First-principles data

Crystal; Case; Method; Remark; Total outer-water charge (IAO) [e]
aqueous [Sn(C3H3O4)(H2O)3]⁺ ion; "seesaw, singlet, ligand bound by 1 carboxyl O, protonated at carboxyl O; ligand, in any protonation state: malonate"; ωB97M-V/SMD//B3LYP-D4 with 12 explicit outer waters; -; 0.26
aqueous species In(C2HO4)(H2O)5²⁺; "octahedral, singlet, ligand bound by 1 carboxyl O, protonated at carboxyl O; ligand, in any protonation state: oxalate"; ωB97M-V/SMD//B3LYP-D4 with 12 explicit outer waters; -; 0.76
aqueous [VO2(C2H4O2)2(H2O)2]⁺ ion; "octahedral, singlet, ligand bound by 2 carboxyl O, protonated at carboxyl O ×2; ligand, in any protonation state: acetate"; ωB97M-V/SMD//B3LYP-D4 with 12 explicit outer waters; -; 0.36
aqueous [Ca(C2H3O2)(OH)(H2O)4]; "capped octahedral, singlet, ligand bound by 2 carboxyl O; ligand, in any protonation state: acetate"; ωB97M-V/SMD//B3LYP-D4 with 12 explicit outer waters; -; -0.10
aqueous [Hg(C2O4)(OH)(H2O)]⁻; "seesaw, singlet, ligand bound by 2 carboxyl O; ligand, in any protonation state: oxalate"; ωB97M-V/SMD//B3LYP-D4 with 12 explicit outer waters; -; -0.28
aqueous [CaBr(H2O)6]⁺; capped octahedral, singlet; ωB97M-V/SMD//B3LYP-D4 with 12 explicit outer waters; a species may have a lower form; 0.27
[Ce(C6H6NO6)(H2O)5] in water; "capped square antiprismatic, doublet, ligand bound by 1 amine N and 3 carboxyl O; ligand, in any protonation state: nitrilotriacetate"; ωB97M-V/SMD//B3LYP-D4 with 12 explicit outer waters; -; -0.03
aqueous [PbBr(H2O)4]⁺ ion; roughly square pyramidal, singlet; ωB97M-V/SMD//B3LYP-D4 with 12 explicit outer waters; -; 0.30